First-principles data

Au3PtGa4 in P4/mmm was studied in r²SCAN, where its ρ equals 13.29 g/cm^3, its average nearest-neighbor distance ⟨dNN⟩ equals 2.760 Å, its length of lattice vector a equals 3.436 Å and its first-shell ⟨d⟩ at the Au site equals 2.953 Å. BeZnHg4TeSe5 in Cm was studied in r²SCAN, where its ρ equals 7.230 g/cm^3, its average nearest-neighbor distance ⟨dNN⟩ equals 2.455 Å, its length of lattice vector a equals 7.320 Å, its unit-cell edge length b equals 12.58 Å, its c lattice constant equals 6.978 Å and its lattice angle β of the conventional cell equals 90.38 °. MgLu2Zn in Fm-3m was studied in PBEsol, where its ρ equals 8.223 g/cm^3, its average nearest-neighbor distance ⟨dNN⟩ equals 3.066 Å, its length of lattice vector a equals 7.082 Å and its ⟨dNN⟩ (Lu site, 8-fold coordination) equals 3.066 Å. Ag₂HgSSiTe₃ in Cm was studied in r²SCAN, where its ρ equals 6.069 g/cm^3, its average nearest-neighbor distance ⟨dNN⟩ equals 2.461 Å, its length of lattice vector a equals 9.057 Å, its unit-cell edge length b equals 8.686 Å, its c lattice constant equals 7.409 Å and its lattice angle β of the conventional cell equals 126.2 °.